[r²SCAN] Y₈As₃PS₃ (R-3m), neutral P on the S site (P_S), 30-atom supercell, elemental reference states: ΔEf = 0.82 eV